Simulation summary

Calculations on an N vacancy near the SiO2/polar-Al0.25Ga0.75N interfaces (0.7 Å into the Al0.25Ga0.75N from interface 2, the N face, (000-1), of Al0.25Ga0.75N against SiO2, at a site bonded to 1 Al + 2 Ga + 1 Si) with HISS (remark: one site in one model; shallow levels aren't counted; the defect moves or rebonds away from this site; includes a wider rearrangement of the stack) yield a stable charge with the Fermi level at the VBM of Al0.25Ga0.75N of 3 e and a stable charge with the Fermi level at the CBM of Al0.25Ga0.75N of -1 e.
With HSE, we obtain for an interface-adjacent H interstitial in the Al2O3/Al0.25Ga0.75N(0001) heterostructure (2.4 Å into the Al0.25Ga0.75N from interface 2, the N face, (000-1), of Al0.25Ga0.75N against Al2O3, bonded to 1 N at charge +1, bonded to 2 Al + 1 Ga at charge -1) (remark: one site in one model; shallow levels aren't counted) a stable charge with the Fermi level at the VBM of Al0.25Ga0.75N of 1 e and a stable charge with the Fermi level at the CBM of Al0.25Ga0.75N of -1 e.
With HISS, we obtain for a near-interface Si dangling bond (three N neighbours) with an extra O, Si3N4 on polar-face Al0.25Ga0.75N (Al0.25Ga0.75N(000-1)/a-Si3N4, N face, interface 2, distance 1.0 Å into a-Si3N4) (remark: one site in one model; shallow levels aren't counted; a lower structure may be missing; the passivant also bonds to other atoms; its rebonding leaves an atom further out short of a bond) a stable charge with the Fermi level at the VBM of Al0.25Ga0.75N of 1 e and a stable charge with the Fermi level at the CBM of Al0.25Ga0.75N of -1 e.